First-principles data

Calculations on subsurface interstitial F under the Sc-terminated ScSi(010) surface (axes c < a < b, the most weakly bound atom of an adsorbed layer of 10.3 F atoms/nm² (6 per cell), with the others left on the surface, most stable site 2.15 to 4.3 Å deep) with RPBE on rescaled rev-vdW-DF2 geometries (remark: the same calculation in rev-vdW-DF2 missed its lab check on pure metals) yield a ΔE relative to on-surface F of 1.26 eV. With BEEF-vdW on rescaled rev-vdW-DF2 geometries, we obtain for F at a subsurface interstitial site of the Al-terminated γ-phase TiAl(110) surface (indices of the four-atom cell, the most weakly bound atom of an adsorbed layer of 10.2 F atoms/nm² (7 per cell), with the others left on the surface, most stable site 2.15 to 5 Å deep) (remark: the same calculation in rev-vdW-DF2 missed its lab check on pure metals) a ΔE relative to on-surface F of 2.71 eV. Calculations on subsurface interstitial F under the Al-terminated RuAl(100) surface (the most weakly bound atom of an adsorbed layer of 5.6 F atoms/nm² (4 per cell), with the others left on the surface, most stable site up to 2.15 Å deep) with RPBE on rescaled rev-vdW-DF2 geometries (remark: the same calculation in rev-vdW-DF2 missed its lab check on pure metals; metastable, as a structure with another adatom moved lies lower; reference state: has an imaginary mode, so a lower structure may lie near) yield a ΔE relative to on-surface F of 5.23 eV.